We ran rev-vdW-DF2 on r2SCAN+rVV10 geometries on the reaction Si-O + H2O → Si-OH + H-O of one molecule with one Si-O bond in amorphous SiO2 of ordinary density, built by bond switching (at one 1.6 Å bond picked as typical, with the attacked Si bonded to 4 O, and the leaving O to 2 Si at an angle of 156° to the bond) (remark: the same calculation in r2SCAN+rVV10 missed its lab check on reaction energies; the glass is a bond-switching model) and found that its reaction energy (from the free gas and the empty glass, negative if favourable) is 0.47 eV.

We ran B2GP-PLYP-D3(BJ)//ωB97X-D3(BJ) on the gas-phase ion-pair formation e⁻ + GeCl3(NC4H8) → GeCl2(NC4H8)⁺ + Cl⁻ + e⁻ (ligand: pyrrolidino) (remark: not checked against measurements) and found that its thermochemical threshold energy at 0 K is 7.39 eV.

We ran binary-encounter-Bethe (BEB) theory on Hartree-Fock orbitals with an ωB97M-V threshold on gaseous MoO(OMe) (name: methoxooxomolybdenum) (remark: not checked against measurements; Hartree-Fock's electronic state may differ from DFT's) and found that its total electron-impact ionization cross section at 8 eV is 0.0296 Å², its total electron-impact ionization cross section at 10 eV is 0.288 Å², its total electron-impact ionization cross section at 12 eV is 0.605 Å², its total electron-impact ionization cross section at 15 eV is 1.46 Å², its total electron-impact ionization cross section at 20 eV is 3.45 Å² and its total electron-impact ionization cross section at 30 eV is 6.47 Å².

When Ga migration by the interstitial mechanism in HfSiO4 in I41/amd (path: the lowest for long-range travel along one line, charge +3) is calculated with r²SCAN (remark: not checked against measurements), the migration barrier at a hydrostatic volume change of -1.5% is 0.344 eV, the migration barrier at a hydrostatic volume change of +1.5% is 0.273 eV, the migration barrier at -2% biaxial strain in the (001) plane is 0.430 eV, the migration barrier at +2% biaxial strain in the (001) plane is 0.195 eV, the migration barrier at -1% strain under uniaxial stress along [100] in the most favourable orientation is 0.393 eV and the migration barrier at +1% strain under uniaxial stress along [100] in the most favourable orientation is 0.338 eV.

When (Zn, Si)-codoped w-GaN with Zn on 12.5% and Si on 12.5% of cation sites (zero stress, one Ga36Zn6Si6N48 SQS supercell, coherent switching path through the planar layered-hexagonal structure) is calculated with r2SCAN+rVV10, the volume per cation site (at the transition state) is 21.67 Å³, the c/a ratio (at the transition state) is 1.411 and the calculated band gap (at the transition state) is 1.44 eV.

We ran transition-state theory on HSE06-D3(BJ)//r2SCAN+rVV10 on the reaction [C2H2N3]* + Hf(NMe2)4 → NMe2* + [C2H2N3]Hf(NMe2)3* (Hf(NMe2)4 = tetrakis(dimethylamido)hafnium) at a full inhibitor layer of 1,2,4-triazole (bound by triazole + OH* → C2H2N3* + H2O; 4.2 per nm²), less one molecule per cell, on amorphous HfO2 with 6.7 OH per nm² (1.19 nm² cell, gas at 10 Pa) (remark: not checked against measurements; from a constrained structure, not a true saddle; one patch of a glass that a learned potential made; with estimated vibrations) and found that its log10 of the rate constant of the reaction from the adsorbed state in s⁻¹ (250 °C) is 2.4.

When O vacancy in the vicinity of the a-InGa3Zn2O8/a-HfO2 interface (a-HfO2 side, 4.4 Å from interface 1, site with 3 Hf nearest neighbors) is calculated with HSE06 (remark: one site in one model; one charge is only metastable; the defect moves or rebonds away from this site; a lower structure may be missing; this method missed its lab check; includes rebonding), the vertical level above valence band of amorphous InGa3Zn2O8 (charge +1 to +2) is 3.15 eV and the mass-weighted displacement ΔQ between the charge states (+2/+1) is 12.2 amu^½ Å.

We ran transition-state theory on rev-vdW-DF2//r2SCAN+rVV10 on butanethiol adsorbed on Si3N4 (amorphous, 4.3 F and 4.3 NH per nm² of surface) (1.16 nm² surface unit cell) (remark: not checked against measurements; one patch of a glass that a learned potential made; the slab has a lower form) and found that its Arrhenius activation energy of molecular desorption (250 °C) is 0.53 eV, its log10 of the rate constant of molecular desorption in s⁻¹ (150 °C) is 10.4, its log10 of the rate constant of molecular desorption in s⁻¹ (250 °C) is 11.6, its log10 of the rate constant of molecular desorption in s⁻¹ (350 °C) is 12.4 and its log10 of the rate constant of molecular desorption in s⁻¹ (450 °C) is 13.0.

When a C atom (bonded to H and 2 C, and to Si of the surface) of intact adsorbed thiophene on clean NiSi(010) (Pnma setting, b the shortest axis) (adsorbed at a surface density of 0.89 × 10¹⁴ per cm²) is calculated with RPBE ΔSCF on r2SCAN+rVV10 geometries (remark: not checked against measurements; the thin slab distorts; the surface is metastable, as it has a lower form), the core-level C 1s binding-energy shift (relative to C bonded to H and 2 C in gaseous thiophene, after adding the adsorbate-free surface's work function) is -1.35 eV.

We ran RPBE on the fcc Cu(111) / P63/mmc Al3Ir(11-20) junction (listed from the bottom up, matched at 21:2 surface cells, strained by up to 2.6%, close-packed rows parallel) (remark: the same calculation in r2SCAN missed its lab check; an idealized interface) and found that its work of adhesion (between the lower Cu and the upper Al3Ir) is 1.98 J/m².

When the aqueous HCO3⁻ ion (singlet, protonated at O; ligand, in any protonation state: carbonate) is calculated with B3LYP-D4/C-PCM with 12 explicit outer waters, the mean number of hydrogen bonds donated to the outer waters is 1 and the mean number of hydrogen bonds accepted from the outer waters is 5.3.

We ran RPBE on rescaled rev-vdW-DF2 geometries on Ti in place of one N atom in the top plane of the N-terminated ε-TaN(10-11) surface (relaxed Ti position: off-site) (remark: the same calculation in rev-vdW-DF2 missed its lab check on pure metals; magnetic, but relaxed without spin) and found that its substitution energy (Ti taken from solid Ti, N returned to gaseous NH3 minus 3/2 H2) is 2.36 eV.

We ran r2SCAN+rVV10 on the etch step Br2(g) → Br (on 1 In and 1 Zn) + Br (on 1 O) (Br2 breaking its Br-Br bond) on clean a-InGaZnO4 surface (1.16 nm² supercell) (remark: one patch of a glass that a learned potential made) and found that its calculated gap of the thin slab with its surface states (before the step) is 1.92 eV and its calculated gap of the thin slab with its surface states (with the products adsorbed) is 1.73 eV.

When the reaction ZnEt2 → ZnEt* + Et* (ZnEt2 = diethylzinc) at a full inhibitor layer of (dimethylamino)trimethylsilane (bound by SiMe3(NMe2) → SiC5H14N* + ½ H2; 2.0 per nm²), less one molecule per cell, on clean Mo(110) (1.54 nm² surface unit cell) is calculated with rev-vdW-DF2//r2SCAN+rVV10 (remark: not checked against measurements), the reaction energy (from the separated reactants to the adsorbed products) is -2.57 eV.

When the etch step (*Si)3Si(NH2) + H2O(g) → (*Si)2Si(NH2)(OH) + *SiH (H2O breaking the Si-Si back bond) on Si(111):H (1 H per top Si) (1.15 nm² supercell) is calculated with r2SCAN+rVV10, the zero-point correction to the activation barrier (from the adsorbed state) is -0.08 eV, the zero-point correction to the transition-state energy (relative to the separated reactants) is 0.00 eV, the zero-point correction to the adsorption energy before reaction is 0.08 eV and the zero-point correction to the reaction energy (from the separated reactants to the product) is 0.04 eV.

When the (11-22) twin boundary in WC-type WC is calculated with r²SCAN, the shortest C-C distance is 2.61 Å, the shortest C-W distance is 2.16 Å and the shortest W-W distance is 2.53 Å.

We ran ωB97X-D3(BJ) on gaseous Si(O)HBr⁻ (doublet, anion of: bromohydridooxosilicon) and found that its harmonic wavenumber (mode 1 of 6 in ascending order) is 195 cm-1, its harmonic wavenumber (mode 2 of 6 in ascending order) is 333 cm-1, its harmonic wavenumber (mode 3 of 6 in ascending order) is 651 cm-1, its harmonic wavenumber (mode 4 of 6 in ascending order) is 757 cm-1, its harmonic wavenumber (mode 5 of 6 in ascending order) is 1118 cm-1 and its harmonic wavenumber (mode 6 of 6 in ascending order) is 1971 cm-1.

We ran optB88-vdW//rev-vdW-DF2 on a (10-10) slab of Ni2Al3 in P-3m1 (outer planes as cut: AlNi/AlNi/Al/AlNi at depths of 0.0/1.2/2.3/3.5 Å, axes: 4.0 × 4.0 × 4.9 Å) (remark: not checked against measurements) and found that its work function is 4.54 eV.

When the reaction AlCl3 → AlCl2* + Cl* on clean Ru(0001) (1.01 nm² surface unit cell) is calculated with optB88-vdW//r2SCAN+rVV10 (remark: r2SCAN+rVV10 missed its lab check on barriers), the activation barrier (from the adsorbed state) is 0.05 eV and the transition-state energy (relative to the separated reactants) is -2.21 eV.

When a carbon interstitial (C_i) in α-GeTe (μ_i = μ_i(pure element) for every species) is calculated with rev-vdW-DF2 with HSE06 band edges (remark: a lower state may be missing; not checked against measurements), the formation energy with Fermi level in mid gap is 2.88 eV and the most stable charge with Fermi level in mid gap is -2 e.

When Ni on Al's site in NiAl in Pm-3m is calculated with r²SCAN, the relaxation volume (108-site supercell) is -3.2 Å³ and the Bader charge of the antisite Ni atom is -0.21 e.

When Lu2Ni12P7 in P-6 (geometry optimized at the r²SCAN level) is calculated with HSE06 + Boltzmann transport with a constant mean free path (remark: not checked against measurements), the transverse orbital magnetoresistance Δρ/ρ (averaged over three axes, with field times mean free path at 100 T nm) is 1.9 %, the transverse orbital magnetoresistance Δρ/ρ (averaged over three axes, with field times mean free path at 1000 T nm) is 71 %, the longitudinal orbital magnetoresistance Δρ/ρ (averaged over three axes, with field times mean free path at 100 T nm) is 0.97 % and the longitudinal orbital magnetoresistance Δρ/ρ (averaged over three axes, with field times mean free path at 1000 T nm) is 21 %.

We ran harmonic transition-state theory on optB88-vdW//rev-vdW-DF2 on SiCH3* -> CH3* + Si* on TaSi2(10-12) with Si termination (remark: the same calculation in rev-vdW-DF2 missed its lab check on barriers) and found that its log10 of the forward rate constant in s⁻¹ (200 °C) is -4.1, its log10 of the forward rate constant in s⁻¹ (300 °C) is -1.2, its log10 of the forward rate constant in s⁻¹ (400 °C) is 0.8 and its log10 of the backward rate constant in s⁻¹ (300 °C, per site at unit coverages) is 1.3.

We ran r2SCAN+rVV10//rev-vdW-DF2 on the reaction 7/4 TiI4(g) + 1/2 Si2Cl6(g) + 7/2 H2(g) → TiSi(s) + 3/4 TiCl4(g) + 7 HI(g) (remark: this method missed its lab check, putting depositions too far uphill) and found that its electronic reaction energy is 5.19 eV, its reaction free energy with each gas at 1 bar (200 °C) is 3.57 eV, its reaction free energy with each gas at 1 bar (300 °C) is 3.28 eV and its reaction free energy with each gas at 1 bar (400 °C) is 2.99 eV.